Computed values

ZnMg4Ca2(0001) slab [R-3m, No. 166], 14.8 Å thick by PBEsol+D3(BJ) => density of electronic states g(E) within roughly 0.2 eV on either side of the Fermi level 0.728 states/eV per atom
PdRuTi4(1 0 1) slab [P4/mmm, No. 123], 5.8 Å thick by MACE-MPA-0 (machine-learned potential) => surface energy γ 2.2 J/m^2
ZnIrY [Cmcm, No. 63], neutral vacancy on the Ir sublattice, cell size N_atoms = 36 by PBEsol => density of electronic states g(E) within roughly 0.4 eV on either side of the Fermi level 0.509 states/eV per atom
VRb2F2Cl4(1 1 0) slab [C2/m, No. 12], 16.8 Å thick by PBEsol => surface energy γ 0.1 J/m^2
α-MoB2 [P6/mmm, No. 191], Y incorporated on the Mo sublattice, 1 out of 8 by PBEsol => substitutional energy -1.3 eV
Ga2Fe2YC [P4/mmm, No. 123], neutral C on the Ga site, 24-atom supercell, referenced to the pure elements by MACE-MPA-0 (machine-learned potential) => ΔEf 2.1 eV
NiHf4Si [P4/mcc, No. 124] by r2SCAN+rVV10 => density of electronic states g(E) within roughly 0.4 eV on either side of the Fermi level 0.889 states/eV per atom
In5Sb2PS3 [Pmm2, No. 25] by SCAN (remark: doubtful: it includes the strain energy of another functional's geometry) => mixing enthalpy with respect to Pmm2 In5Sb3S3 and Pmm2 In5P3S3 18.27 meV/atom